Simulation summary

crystal; symmetry; theory; remark; enthalpy of formation [eV/atom]
Ba3CaLa2N4; Pm; vdW-DF-cx; doubtful: it includes the strain energy of another functional's geometry; -1.16